{"formula": "Sn2Te5", "sg": "C2/m", "xc": "DFT-LDA", "remark": "doubtful", "CBM effective mass [m_0]": 0.16}
{"formula": "A15 Mo3Al", "sg": "No. 223", "case": "Re substituting for Mo, 1/24 substitution", "xc": "r2SCAN meta-GGA", "substitution energy E_sub [eV]": 0.0}
{"formula": "Mn2Co4Ga2C", "case": "(101) surface slab, ~8 Å thick, indexed on the ordered crystal's axes, outermost Co replaced by Fe", "xc": "HSE06 hybrid DFT", "remark": "doubtful", "E_vac − EF [eV]": 4.5}
{"formula": "tetragonal NbRuCoAl", "sg": "No. 99", "xc": "r2SCAN+rVV10", "remark": "not the ground state", "near-Fermi-level density of states (DOS, window half-width ≈ 0.4 eV) [states/eV per atom]": 0.457, "spin polarization around the Fermi energy [%]": 37.11, "largest local spin magnetic moment μ_spin [Bohr magnetons]": 1.709}
{"formula": "trigonal HfPtTe4", "sg": "No. 164", "case": "neutral Pt vacancy, 24 atoms per supercell, pure elements as reference", "xc": "HSE06 hybrid DFT", "remark": "doubtful: it includes the strain energy of another functional's geometry", "E_f [eV]": 3.2}
{"formula": "rhombohedral Sr5Ca3Ni2S12", "sg": "No. 155", "xc": "optPBE-vdW", "CBM effective mass [m_0]": 0.48}
{"formula": "cubic VCr4Al", "sg": "No. 216", "case": "W substituting for Cr, 1/16 substitution", "xc": "GGA-PBEsol", "near-Fermi-level density of states (DOS, window half-width ≈ 0.4 eV) [states/eV per atom]": 0.612}
{"formula": "orthorhombic In3PAs2", "sg": "No. 44", "xc": "r2SCAN meta-GGA", "a [angstrom]": 4.273, "b-axis lattice constant [angstrom]": 12.81, "lattice constant c [angstrom]": 6.036, "mass per unit volume [g/cm3]": 5.278, "avg. NN distance rNN [angstrom]": 2.589, "shortest nearest-neighbor distance [angstrom]": 2.561}
{"formula": "hexagonal Nb4AlGeC2", "sg": "No. 187", "case": "neutral Nb-on-Ge antisite, 32 atoms per supercell, pure elements as reference", "xc": "BEEF-vdW", "remark": "doubtful: it includes the strain energy of another functional's geometry", "E_f [eV]": 1.7}
{"formula": "hexagonal Ta2Fe3Co(10-10)", "sg": "No. 194", "case": "thickness t = 12.2 Å", "xc": "HSE06 hybrid DFT", "near-Fermi-level density of states (DOS, window half-width ≈ 0.2 eV) [states/eV per atom]": 0.487, "spin polarization around the Fermi energy [%]": 18.86, "largest local spin magnetic moment μ_spin [Bohr magnetons]": 3.343}
{"formula": "MnAuCuAl", "sg": "F-43m", "case": "(110) surface, 6.5 Å film", "xc": "r2SCAN meta-GGA", "E_vac − EF [eV]": 4.6}
{"formula": "monoclinic CsH6AsC2Se2", "sg": "No. 15", "case": "neutral As vacancy, 48-atom host supercell", "xc": "DFT-LDA", "net μ_spin per cell [Bohr magnetons]": 1, "largest local spin magnetic moment μ_spin [Bohr magnetons]": 0.264}
{"formula": "tetragonal ordered Mg0.5Zn0.5Rh", "sg": "No. 123", "xc": "HSE06 hybrid DFT", "near-Fermi-level density of states (DOS, window half-width ≈ 0.4 eV) [states/eV per atom]": 0.378}
{"formula": "orthorhombic InAl4P2As3", "sg": "No. 44", "case": "Cd substituting for Al (site 1 of 4), 1/12 substitution", "xc": "HSE06 hybrid DFT", "theoretical largest gap near EF [eV]": 1.744, "theoretical occupied-unoccupied gap [eV]": 0.000}
{"formula": "monoclinic Ti5VC3N3", "sg": "No. 6", "case": "Cl substituting for N (next to 5 Ti and 1 V), 1/6 substitution", "xc": "mBEEF", "near-Fermi-level density of states (DOS, window half-width ≈ 0.4 eV) [states/eV per atom]": 0.352}
{"formula": "CaSc4Pd5", "case": "(110) film, about 9 Å thick (on the ordered crystal's own axes), with La for the outermost Ca", "xc": "mBEEF", "theoretical energy band gap [eV]": 0.0}
{"formula": "SrPdZnSn2", "case": "(100) surface slab, ~9 Å thick, indexed on the ordered crystal's axes, outermost Pd replaced by Ni", "xc": "GGA-PBEsol", "E_vac − EF [eV]": 3.8}
{"formula": "NbW2S3Te3", "sg": "Cm", "case": "sheet, 1 layer", "xc": "r2SCAN+rVV10", "theoretical energy band gap [eV]": 0.0}
{"formula": "cubic Hf6Al2N", "sg": "No. 225", "case": "neutral H interstitial, 36 atoms per supercell, pure elements as reference", "xc": "r2SCAN+SOC", "remark": "doubtful: it includes the strain energy of another functional's geometry", "E_f [eV]": -0.5}
{"formula": "layered LiRhO2", "case": "neutral Rh vacancy, 28-atom host supercell", "xc": "HSE06 hybrid DFT", "average nearest-neighbor outward relaxation at the defect site [angstrom]": 0.187, "displacement d_max of the most displaced host atom [angstrom]": 0.207}
{"formula": "monoclinic CaZnTeO5", "sg": "No. 15", "case": "Cd substituting for Zn, 1/4 substitution", "xc": "r2SCAN meta-GGA", "remark": "doubtful", "a [angstrom]": 6.770}
{"formula": "orthorhombic Au4InSn2", "sg": "No. 55", "case": "Ag substituting for Au (next to 2 Au, 2 In and 3 Sn), 1/16 substitution", "xc": "AM05", "remark": "doubtful", "near-Fermi-level density of states (DOS, window half-width ≈ 0.4 eV) [states/eV per atom]": 0.314}
{"formula": "monoclinic Cs4RhO4(010)", "sg": "No. 12", "case": "thickness t = 13.2 Å", "xc": "HISS", "theoretical energy band gap [eV]": 2.8}
{"formula": "Ti3Al", "sg": "P63/mmc", "case": "(10-11) surface, 13.5 Å film", "xc": "PET-MAD-S 1.6 (machine-learned potential)", "specific surface energy [J m⁻²]": 2.4}